Simulation summary

cubic gallium arsenide, vacancy–Te complex (V_Ga–Te_As), charge -1, spin 1/2, about Cs symmetry, nucleus: As with 4 Ga at 2.45 to 2.47 Å, 4.05 Å from the atom with the most spin; DD-PBE0 on HSE06 geometries (remark: sensitive to the k-mesh; the isotropic part lacks core polarization); ⁷⁵As isotropic hfcc 13.0 MHz; axial component T of the As-75 hyperfine tensor (A∥ = a_iso + 2T) 14.4 MHz
one adsorbed F atom on an Al(110) substrate; transition-state theory on r2SCAN+rVV10 (remark: this method missed its lab check on barriers); single-path hopping rate in the second most favorable direction at 25 °C 920 s⁻¹; single-path hopping rate in the second most favorable direction at 100 °C 69000 s⁻¹; single-path hopping rate in the second most favorable direction at 250 °C 9.8e+06 s⁻¹; single-path hopping rate in the second most favorable direction at 400 °C 1.5e+08 s⁻¹
α-cristobalite SiO₂(101) surface with 4.9 single silanol groups per nm², Mo atom (in C8H19MoN2S; bonded to 2 N and S, and to O of the surface) of the adsorbed product of the step O-Mo(NtBu)2(NMe2)* + H2S → O-Mo(NtBu)2(SH)* + HNMe2 (earlier: Mo(NtBu)2(NMe2)2 binds at O-H and loses NMe2 as HNMe2), adsorption density 0.61 nm⁻²; HSE06 ΔSCF on r2SCAN+rVV10 geometries (remark: its lab check passed, but had no case like this; its calibration, in a metal, may not carry over; the product may have lower forms; less sure for a transition metal in a compound); Mo 3d5/2 binding energy (referenced to the vacuum level of the adsorbate-free surface, calibrated to one measured line) 236.82 eV
cubic boron arsenide (No. 216), Cl incorporated on the As sublattice, q = +2; HSE06 (remark: from a small supercell, whose images affect the defect strongly; rough, as an atom is too loosely held to be harmonic); radial force constant of the shortest Cl–B pair -1.4 eV/Å²; k_stretch(Cl–B) for the 2nd closest B atom to Cl -1.4 eV/Å²; radial force constant per pair for the 3rd to 4th shortest Cl–B distances -2.1 eV/Å²
alpha-phase Al₂O₃ with a clean exposed (11̄02) plane, ordered monolayer of the thiol C8H18S (R-SH → RS* + H*, R = octyl, H* on a surface anion); BEEF-vdW on rev-vdW-DF2 geometries (remark: not checked against measurements; a small difference, which magnifies errors); reaction energy ΔEr per molecule inserted into the monolayer (from 2.74 to 4.11 molecules/nm², negative if downhill) -1.5 eV
reaction AlH(CH₃O)* → Al(CH₃O)* + H* on Al-terminated D023-ZrAl₃(110); harmonic transition-state theory on rev-vdW-DF2 (remark: this method missed its lab check on barriers); log10 k_fwd (s⁻¹) at 200 °C 6.6; log10 k_fwd (s⁻¹) at 300 °C 7.7; log10 k_fwd (s⁻¹) at 400 °C 8.5; log₁₀(k_−1/s⁻¹), reverse step, per site with θ = 1 for each reacting adsorbate, T = 300 °C 11.6
the aqueous cleavage of the Si-H bond of SiH2(CH3)-H (a cluster model of hydrogen-rich SiC or SiCO) by water, 3 further explicit waters, in pure water, direct path with no adduct; ωB97M-V/SMD//B3LYP-D4 (remark: this method missed its lab check); activation free energy at 25 °C (largest rise from the reactants or any earlier minimum) 138.8 kJ mol⁻¹; common logarithm of the transition-state theory (TST) rate per bond per second in pure water at 25 °C -11.5
3C-SiC (F-43m), B on C's site next to B on C's site, 3C polytype, charge +1, spin 1/2, about Cs symmetry, nucleus: B with 4 Si at 1.94 to 2.14 Å, part of the defect and with the most spin, mean of 2 alike; HSE06 (remark: probably depends on the cell's size; in a test radical the isotropic part was over 25% off the all-electron value); principal ¹¹B hyperfine coupling constant of smallest magnitude -0.94 MHz; middle ¹¹B hyperfine tensor eigenvalue (ordered by magnitude) -3.33 MHz; ¹¹B principal hyperfine component Azz (largest in magnitude) 27.4 MHz; core polarisation term of the ¹¹B isotropic HFCC -11.4 MHz
amorphous gallium-zinc oxide (1:5 Ga:Zn), O atom (bonded to 1 Ga and 2 Zn; 1.84 Å from the defect) at interstitial H (charge -1; as a hydroxyl; nearest metals Zn at 2.4 Å, Zn at 2.5 Å, Zn at 2.5 Å, Zn at 2.6 Å and Ga at 2.8 Å); HSE06 on r2SCAN geometries (remark: such values missed their lab check; a learned potential made the glass; metals trap two of the electrons, and in HSE06 such forms are almost never as stable as charge +1; includes a lasting rearrangement of the glass); ¹⁷O C_Q 5.05 MHz
gaseous HfS, name: hafnium monosulfide; binary-encounter-Bethe (BEB) theory on G0W0 levels//ωB97X-D3(BJ) (remark: not checked against measurements); peak electron-impact TICS 10.8 Å²; electron energy at the peak of the ionisation cross section 50 eV
F-terminated β-Ga₂O₃(010) (11.6 F/nm²), ligand transfer F* + TiBr4 → Br* + TiFBr3, which hands Br to a top Ga atom (originally bonded to 3 F and 2 O), surface unit cell of 1.37 nm²; r2SCAN+rVV10 (remark: the surface is metastable, as it has a lower form); TS Bader partial charge on the reacting Ga atom 1.92 e; TS Bader partial charge on the reacting F atom -0.77 e; TS Bader partial charge on the reacting Ti atom 1.97 e; TS Bader partial charge on the reacting Br atom -0.45 e
the gas-phase oxidative addition MoI4 + N2H4 → Mo(NH2)2I4; transition-state theory with Eckart tunneling on PW6B95-D3(BJ)//ωB97X-D3(BJ) (remark: the same calculation in ωB97M-V missed its lab check on rates; a lower saddle may exist; needs a change of spin, so may be far slower; may be far slower at low pressure; a path in another spin may be far faster); log10(k∞/cm³ molecule⁻¹ s⁻¹) at 100 °C on the triplet surface -22.6; log10(k∞/cm³ molecule⁻¹ s⁻¹) at 200 °C on the triplet surface -20.8; log10(k∞/cm³ molecule⁻¹ s⁻¹) at 300 °C on the triplet surface -19.6; log10(k∞/cm³ molecule⁻¹ s⁻¹) at 400 °C on the triplet surface -18.7
the gas-phase ligand exchange SiH2(CH3)(N(CH3)2) + Al(CH3)3 → SiH(CH3)2(N(CH3)2) + AlH(CH3)2; PBE0-D3(BJ)//ωB97X-D3(BJ) (remark: not checked against measurements); singlet TS enthalpy relative to isolated reactants (T = 298 K) 36.4 kJ mol⁻¹
V_O with 2 N substituting for 2 adjacent O, near the amorphous SiO₂/amorphous InGaZnO₄ interface, 0.7 Å into the a-InGaZnO₄ from interface 2; HSE06 (remark: one site in one model; its depth differs with its charge); net spin moment, q = +2 2 μ_B; largest Hirshfeld-projected spin on any one atom, an N atom, charge state +2 1.55 μ_B
H-terminated InN(0001)-(2×2) with N adatoms, reaction SiH4(g) + H* → SiH3* + H2(g) (exchange with a surface group; the molecule's Si atom gives one of its own H atoms to the leaving group, and takes the surface's) at a surface N adatom, surface cell area 1.30 nm²; r2SCAN+rVV10; zero-point vibrational energy correction to Ea, relative to an intermediate -0.23 eV; ZPE correction to the transition state energy, referenced to the separated reactants -0.24 eV; zero-point energy correction to the adsorption energy before reaction 0.03 eV; zero-point vibrational energy (ZPVE) correction to the reaction energy between separated reactants and separated products -0.16 eV
the gas-phase protolysis NbH3Cp2 + CH3OH → NbH2(CH3O)Cp2 + H2; ωB97X-D3(BJ); Nb–H interatomic distance for the bond that reacts in the first reactant 1.74 angstrom; Mayer bond order of the reacting Nb-H bond in the first reactant 0.85; Hirshfeld atomic charge on niobium in reactant 1 0.41 e; second reactant's reacting H–O bond length 0.96 angstrom; Mayer bond order of the second reactant's reacting hydrogen–oxygen bond 0.98